Computed values

Compound; Case; Theory; Remark; Mean optical permittivity
P42/nmc ZrO₂ containing 1.56% uncompensated V_O per O site; epitaxially constrained to the polar phase's -2% biaxially strained (001) plane, in its own most stable orientation, Zr₃₂O₆₃ cell; r2SCAN; not checked against measurements; 5.30
tetragonal HfO₂:Sc,Nb (P42/nmc, 6.25% Sc and 6.25% Nb relative to all cations); no applied stress, one SQS realization with cell contents Hf₂₈Sc₂Nb₂O₆₄; HSE06; "not checked against measurements; the tetragonal cell is distorted, and is tetragonal only on average; the cell is held, and may deform if free"; 4.43
tetragonal (P42/nmc) ZrO2 with Dy on 12.5% of the cation sites and compensating vacancies on 3.12% of the O sites; stress-free, one quasi-random Zr28Dy4O62 cell; r2SCAN+rVV10; not checked against measurements; 4.97
tetragonal HfO₂ (P42/nmc) with cation sites 6.25% occupied by La and O sites 1.56% vacant for compensation and 1.56% vacant uncompensated; no applied stress, one SQS realization with cell contents Hf₃₀La₂O₆₂; r2SCAN; "not checked against measurements; the tetragonal cell is distorted, and is tetragonal only on average"; 4.85
monoclinic (P21/c) HfO2 with Al on 6.25% of the cation sites and V on 6.25% of the cation sites; stress-free, one quasi-random Hf28Al2V2O64 cell; PBEsol; not checked against measurements; 5.18
(Sc, Ta) co-doped monoclinic Hf₀.₅Zr₀.₅O₂ (P21/c) with 12.5% Sc and 12.5% Ta on the cation sites; no applied stress, one SQS realization with cell contents Hf₁₂Zr₁₂Sc₄Ta₄O₆₄; r2SCAN+rVV10; not checked against measurements; 4.82
monoclinic P21/c phase of ZrO₂ with 1.56% of the O atoms removed for charge compensation and 6.25% of the cations replaced by Al, layer by layer, in adjacent cation planes normal to the b axis of the ferroelectric phase; Zr₃₀Al₂O₆₃ periodic cell, no epitaxial constraint, relaxed lattice; HSE06; not checked against measurements; 4.40
tetragonal ZrO₂:Al,Ta (P42/nmc, 6.25% Al and 6.25% Ta relative to all cations); no applied stress, one SQS realization with cell contents Zr₂₈Al₂Ta₂O₆₄; r2SCAN+rVV10; "not checked against measurements; the tetragonal cell is distorted, and is tetragonal only on average; the cell is held, and may deform if free"; 4.99